Task: estimate the r2SCAN, against HSE06's band edges result for an O vacancy in Zr₅Y₂O₁₃ in P1̄, No. 2.
Answer: EC − ED of the O vacancy 1.14 eV and distance of the deepest charge transition level from the closer band edge 1.14 eV

Q: What does r2SCAN+rVV10 give for the BiBa₂RbO(101) surface in P4/mmm, No. 123 (remark: about 0.6 eV more on a face of like energy)?
A: The VBM depth below vacuum (semi-local functional) is 1.56 eV and the semilocal EA is 1.23 eV.

Task: estimate the r2SCAN meta-GGA result for Mo₃Ge₂Si₄ in P4/nmm, No. 129.
Answer: volumetric mass density 6.82 g cm⁻³, energy relative to competing phases 30 meV/atom, crystal binding energy relative to isolated atoms 5.15 eV/atom and electronic DOS g(EF) 0.12 per eV per atom

Q: What does r2SCAN+rVV10 give for Ni₃Ce₄N₇ in Immm, No. 71?
A: The volumetric mass density is 8.01 g cm⁻³, the energy relative to competing phases is 6 meV/atom, the crystal binding energy relative to isolated atoms is 5.87 eV/atom and the electronic DOS g(EF) is 0.30 per eV per atom.

Task: estimate the r2SCANh result for NiBi₂O₆ in P4₂/mnm, No. 136 (remark: the magnetic order is undecided).
Answer: total magnetic moment per atom 0.00 Bohr magnetons per atom

Q: What does r2SCAN meta-GGA give for Y₂PbS₄ in Cmcm, No. 63?
A: The total magnetic moment per atom is 0.00 Bohr magnetons per atom.

Q: What does optB86b-vdW give for Ca₃As₂S₆ in P1̄, No. 2?
A: The calculated band-gap energy is 2.01 eV.

Q: What does r2SCAN meta-GGA give for PbAg₄BaGe₂S₈ in C2, No. 5?
A: The heat of formation is -0.67 eV/atom.

Q: What does r2SCAN meta-GGA give for the PtPd₂Sr₂(112) surface in Immm, No. 71?
A: The work function is 3.08 eV.

Task: estimate the r2SCAN meta-GGA result for the Y₃O₂(0001) surface in P6₃/mmc, No. 194.
Answer: work function 2.16 eV

Task: estimate the r2SCANh result for Ti₁₅AuO₃₂ in P1̄, No. 2.
Answer: heat of formation -3.11 eV/atom

Q: What does r2SCAN meta-GGA give for FeMn₂N₃ in P6₃/mmc, No. 194?
A: The shear elastic modulus is 70 GPa and the E-modulus is 186 GPa.